DFT results

Compound  Method  Decimal logarithm of the specific contact resistivity in ohm cm²
S for Si in plane 2 (site 2, with 2 Ti and 3 Si as neighbours) at a contact of amorphous Ti0.50Si0.50 on Si, sample 14  a tunnelling model on HSE06 + SOC  -8.51
wide sample 6 of an amorphous Ti₀.₅₀(Si,Ge)0.50 contact to Si₀.₅Ge₀.₅ with S-for-Si substitution at film site 1 (coordination: 3 Ge, 1 Si)  a tunnelling model on HSE06 + SOC  -8.84